Simulation summary

When a Ga atom (bonded to 4 O at 1.84 to 1.88 Å) in InGaZnO$_4$ (amorphous, low density, 5.24 g/cm³) (melt-quench model no. 2, without defects) is calculated with r2SCAN (remark: such values missed their lab check; a learned potential made the glass), the quadrupole coupling C_Q of ⁷¹Ga is 18.2 MHz and the field-gradient asymmetry η is 0.74.